Calculated properties

γ-Nb4N3 in I4/mmm, +1.5% uniaxial strain along [110], other dimensions held; PBEsol+DMFT; calculated energy band gap 0.00 eV; vs experiment: unstrained NbN0.75 (alloy): band gap = 0 eV (metallic, no gap)
CSe2 in #64; HSE06+D3; calculated energy band gap 3.24 eV
C8H8Br4 in #14; MS1; calculated energy band gap 3.95 eV
TaMoCo3Cu in #160; r2SCAN+rVV10; calculated energy band gap 0.00 eV
zinc-blende HgSe in F-43m, +1.2% shear strain between [110] and [001]; MS0; calculated energy band gap 0.00 eV; vs experiment: unstrained HgSe (F-43m): band gap = 0.0 eV (zero-gap material)
BaGa2HfO6 in #123; r²SCAN; calculated energy band gap 2.27 eV
BaPtSi in #198; LAK; calculated energy band gap 0.00 eV
Ti5CuAl4 in #123; HSE; calculated energy band gap 0.00 eV
Ta4Mo in R-3m; HSE; calculated energy band gap 0.00 eV
C18H14O2Se2 in P-1, at 2 GPa; HSEsol; calculated energy band gap 0.92 eV
Na2InScSe4 in #82, on the lattice of Na2InGaSe4; N12-SX; calculated energy band gap 3.23 eV
Ge2As2Te5 in P-3m1, +1.5% uniaxial strain along [0001], other dimensions held; GGA-PBEsol; calculated energy band gap 0.34 eV
CuAlSTe in #24; r2SCAN0; calculated energy band gap 2.63 eV
CsNa2As in #225; HSEsol; calculated energy band gap 1.27 eV
Ti3RuZn2 in #123, +3% uniaxial strain along [001]; HSEsol; calculated energy band gap 0.00 eV
Ti2V4Pd3 in #42, +3% shear strain between [010] and [001]; r²SCAN; calculated energy band gap 0.00 eV
BaSnF6 in #225, -1.6% biaxial strain in the (111) plane; HSE; calculated energy band gap 8.16 eV
NiAu2InBi in #156, on the lattice of PdAu2InBi; HSE; calculated energy band gap 0.00 eV
BaNa2GeSSe3 in Cm, -1% biaxial strain in the (001) plane; r²SCAN; calculated energy band gap 2.11 eV
Cs6TeSO8F2 in F-43m; GLLB-SC; calculated energy band gap 5.34 eV
RuSe4 in C2/m, +3% biaxial strain in the (001) plane; HSE; calculated energy band gap 0.00 eV
TiFeCoGe in #216; WC; calculated energy band gap 0.00 eV
RbAuF6 in #148; DD-RSH-CAM; calculated energy band gap 8.58 eV
Sc4AlC2Pb in #187; HSE; calculated energy band gap 0.00 eV